DFT results

compound; symmetry; method; remark; formation energy per atom [eV/atom]
tetragonal La2Rh2Cd; P4/mbm, tetragonal; rSCAN; doubtful: it includes the strain energy of another functional's geometry; -0.68